Q: What does r2SCAN meta-GGA give for Y3Mg3PdSi2 [P-62m]?
A: The electric field gradient V$_{zz}$ at Pd is 6.43 ×10²¹ V/m², the EFG asymmetry (Pd) is 0.00, the Pd NQCC (absolute value) is 103 MHz, the highest nuclear quadrupole resonance frequency of palladium is 30.8 MHz, the electric field gradient V$_{zz}$ at Si is -1.74 ×10²¹ V/m² and the EFG asymmetry (Si) is 0.00.

Q: What does r2SCAN+rVV10 give for NaSrInBr$_4$ [#74]?
A: The electric field gradient V$_{zz}$ at Na is 0.48 ×10²¹ V/m², the EFG asymmetry (Na) is 0.58, the Na NQCC (absolute value) is 1.20 MHz, the highest nuclear quadrupole resonance frequency of sodium is 0.635 MHz, the electric field gradient V$_{zz}$ at Sr is 5.36 ×10²¹ V/m² and the EFG asymmetry (Sr) is 0.95.

Q: What does r2SCAN meta-GGA give for Ni$_2$BiS [#122]?
A: The electric field gradient V$_{zz}$ at Ni is -2.60 ×10²¹ V/m², the EFG asymmetry (Ni) is 0.59, the Ni NQCC (absolute value) is 10.2 MHz, the highest nuclear quadrupole resonance frequency of nickel is 5.37 MHz, the electric field gradient V$_{zz}$ at Bi is -48.4 ×10²¹ V/m² and the EFG asymmetry (Bi) is 0.00.

Q: What does r2SCAN meta-GGA give for AgCu$_2$TaS$_4$ [#111]?
A: The electric field gradient V$_{zz}$ at Ta is 12.5 ×10²¹ V/m², the EFG asymmetry (Ta) is 0.00, the Ta NQCC (absolute value) is 958 MHz, the highest nuclear quadrupole resonance frequency of tantalum is 205 MHz, the electric field gradient V$_{zz}$ at S is -3.90 ×10²¹ V/m² and the EFG asymmetry (S) is 0.16.

Q: What does r2SCAN+rVV10 give for CsScP$_2$Se$_2$S$_5$ [#5]?
A: The electric field gradient V$_{zz}$ at Cs is 6.51 ×10²¹ V/m², the EFG asymmetry (Cs) is 0.56, the Cs NQCC (absolute value) is 0.540 MHz, the highest nuclear quadrupole resonance frequency of cesium is 0.112 MHz, the electric field gradient V$_{zz}$ at Sc is -1.19 ×10²¹ V/m² and the EFG asymmetry (Sc) is 0.41.

Q: What does r2SCAN+rVV10 give for SnH$_3$F$_9$ [#9]?
A: The electric field gradient V$_{zz}$ at Sn is -18.2 ×10²¹ V/m² and the EFG asymmetry (Sn) is 0.79.

Task: estimate the r2SCAN meta-GGA result for HfFe$_4$Si$_2$ [#58].
Answer: electric field gradient V$_{zz}$ at Hf 10.5 ×10²¹ V/m², EFG asymmetry (Hf) 0.66, Hf NQCC (absolute value) 857 MHz, highest nuclear quadrupole resonance frequency of hafnium 175 MHz, electric field gradient V$_{zz}$ at Si 2.12 ×10²¹ V/m² and EFG asymmetry (Si) 0.20

Q: What does r2SCAN meta-GGA give for Ca2Pt2ZnIn3 [Cm]?
A: The electric field gradient V$_{zz}$ at Zn is 3.94 ×10²¹ V/m², the EFG asymmetry (Zn) is 0.19, the Zn NQCC (absolute value) is 11.6 MHz and the highest nuclear quadrupole resonance frequency of zinc is 3.46 MHz.